Simulation summary

In-Ga-Zn oxide (amorphous, 4:1:1 metal atomic ratio), In atom (with a share of the trapped electrons; neighbours O at 2.15, 2.18, 2.19 and 2.28 Å; nearest metal In at 2.81 Å; 3.21 Å from the defect) at interstitial H (charge -1; as a hydroxyl; nearest metals Ga at 2.3 Å, In at 2.4 Å, In at 2.6 Å, Zn at 2.7 Å and In at 2.7 Å); HSE06 on r2SCAN geometries (remark: such values missed their lab check, which had only other elements; a learned potential made the glass; metals trap two of the electrons, and in HSE06 such forms are almost never as stable as charge +1); ¹¹⁵In C_Q: -252 MHz; electric field gradient asymmetry parameter: 0.59
low-density a-InGaZnO<sub>4</sub> model with ρ = 5.53 g·cm⁻³, In atom (bonded to 6 O; 3.79 Å from the defect) at an O vacancy (charge 0; the missing O was bonded to 1 In, 1 Ga and 1 Zn; nearest metals Zn at 2.2 Å, In at 2.2 Å, Ga at 2.6 Å, Zn at 3.2 Å and Zn at 3.3 Å); HSE06 on r2SCAN geometries (remark: such values missed their lab check, which had only other elements; a learned potential made the glass; it may ionize in a larger cell; the sign means little, as η is near 1); ¹¹⁵In C_Q: 240 MHz
In-Ga-Zn oxide (amorphous, 5:1:3 metal atomic ratio), In atom (bonded to 5 O; to 6 O without the defect; 2.63 Å from the defect) at an O vacancy (charge +2; the missing O was bonded to 3 In; nearest metals In at 2.3 Å, In at 2.6 Å, In at 2.6 Å, Zn at 2.9 Å and In at 2.9 Å); LAK on r2SCAN geometries (remark: such values missed their lab check, which had only other elements; a learned potential made the glass); ¹¹⁵In C_Q: 78 MHz
a-InZnO (In:Zn = 5:1), In atom (bonded to 5 O; 2.97 Å from the defect) at interstitial H (charge +1; as a hydroxyl; nearest metals In at 2.6 Å, In at 2.7 Å, In at 2.7 Å, In at 2.8 Å and In at 3.0 Å); DFT-r2SCAN (remark: such values missed their lab check, which had only other elements; a learned potential made the glass); ¹¹⁵In C_Q: 209 MHz; electric field gradient asymmetry parameter: 0.43
In-Ga-Zn oxide (amorphous, 3:1:1 metal atomic ratio), In atom (bonded to 5 O; 3.88 Å from the defect) at interstitial H (charge +1; as a hydroxyl; nearest metals Ga at 2.6 Å, In at 2.6 Å, In at 2.6 Å, In at 3.0 Å and Zn at 3.2 Å); LAK on r2SCAN geometries (remark: such values missed their lab check, which had only other elements; a learned potential made the glass); ¹¹⁵In C_Q: 146 MHz
amorphous In-Ga-Zn oxide (In:Ga:Zn = 10:1:1), In atom (bonded to 4 O; 3.05 Å from the defect) at an O vacancy holding one H (charge -1; as H on metal; the missing O was bonded to 3 In; nearest metals In at 2.1 Å, In at 2.1 Å, In at 3.1 Å, In at 3.6 Å and Ga at 3.7 Å); HSE06 on r2SCAN geometries (remark: such values missed their lab check, which had only other elements; a learned potential made the glass; it may ionize in a larger cell; metals trap two of the electrons, and in HSE06 such forms are almost never as stable as charge +1; includes a lasting rearrangement of the glass); ¹¹⁵In C_Q: 279 MHz
a-InGaO (In:Ga = 3:1), In atom (bonded to 6 O at 2.07 to 2.43 Å), defect-free, quenched sample 2; HSE06 on r2SCAN geometries (remark: such values missed their lab check, which had only other elements; a learned potential made the glass; the sign means little, as η is near 1); ¹¹⁵In C_Q: -191 MHz
In-Ga-Zn oxide (amorphous, 3:1:2 metal atomic ratio), In atom (bonded to 6 O at 2.09 to 2.35 Å), defect-free, quenched sample 7; DFT-r2SCAN (remark: such values missed their lab check, which had only other elements; a learned potential made the glass); ¹¹⁵In C_Q: -282 MHz; electric field gradient asymmetry parameter: 0.29
amorphous In-Ga-Zn oxide (In:Ga:Zn = 2:1:1), In atom (neighbours O at 2.12, 2.18, 2.21 and 2.31 Å; H at 1.74 Å; nearest metal Ga at 3.02 Å; 1.74 Å from the defect) at an O vacancy holding one H (charge -1; as H on metal; the missing O was bonded to 2 In and 1 Ga; nearest metals Ga at 1.5 Å, In at 1.7 Å, In at 2.3 Å, Ga at 3.8 Å and In at 3.9 Å); LAK on r2SCAN geometries (remark: such values missed their lab check, which had only other elements; a learned potential made the glass; metals trap two of the electrons, and in HSE06 such forms are almost never as stable as charge +1); ¹¹⁵In C_Q: -393 MHz; electric field gradient asymmetry parameter: 0.32
amorphous In2O3, In atom (bonded to 5 O at 2.05 to 2.37 Å), defect-free, quenched sample 4; HSE06 on r2SCAN geometries (remark: such values missed their lab check, which had only other elements; a learned potential made the glass); ¹¹⁵In C_Q: -341 MHz
In-Ga-Zn oxide (amorphous, 5:1:6 metal atomic ratio), In atom (bonded to 7 O; 3.93 Å from the defect) at an O vacancy (charge +2; the missing O was bonded to 1 In and 3 Zn; nearest metals Zn at 2.0 Å, In at 2.3 Å, Zn at 2.4 Å, Zn at 2.5 Å and In at 3.6 Å); LAK on r2SCAN geometries (remark: such values missed their lab check, which had only other elements; a learned potential made the glass); ¹¹⁵In C_Q: 211 MHz
In-Ga-Zn oxide (amorphous, 3:2:1 metal atomic ratio), In atom (bonded to 5 O at 2.00 to 2.20 Å), defect-free, quenched sample 1; LAK on r2SCAN geometries (remark: such values missed their lab check, which had only other elements; a learned potential made the glass); ¹¹⁵In C_Q: -147 MHz
In-Ga-Zn oxide (amorphous, 1:1:2 metal atomic ratio), In atom (bonded to 4 O; to 5 O without the defect; 3.01 Å from the defect) at an O vacancy holding one H (charge -1; as H on metal; the missing O was bonded to 2 Ga and 1 Zn; nearest metals Ga at 1.6 Å, Zn at 2.0 Å, In at 3.0 Å, Zn at 3.2 Å and Zn at 3.4 Å); HSE06 on r2SCAN geometries (remark: such values missed their lab check, which had only other elements; a learned potential made the glass; it may ionize in a larger cell; metals trap two of the electrons, and in HSE06 such forms are almost never as stable as charge +1; includes a lasting rearrangement of the glass); ¹¹⁵In C_Q: -280 MHz
a-InZnO (In:Zn = 1:3), In atom (bonded to 6 O; 3.82 Å from the defect) at an O vacancy (charge +2; the missing O was bonded to 1 In and 4 Zn; nearest metals Zn at 2.0 Å, Zn at 2.0 Å, In at 2.3 Å, Zn at 2.8 Å and Zn at 2.9 Å); LAK on r2SCAN geometries (remark: such values missed their lab check, which had only other elements; a learned potential made the glass; the sign means little, as η is near 1); ¹¹⁵In C_Q: 200 MHz
amorphous In-Zn oxide (In:Zn = 1:1), In atom (bonded to 6 O; 3.94 Å from the defect) at an O vacancy (charge 0; the missing O was bonded to 2 In and 3 Zn; nearest metals Zn at 1.7 Å, In at 2.0 Å, Zn at 2.2 Å, Zn at 2.6 Å and In at 2.6 Å); LAK on r2SCAN geometries (remark: such values missed their lab check, which had only other elements; a learned potential made the glass); ¹¹⁵In C_Q: 134 MHz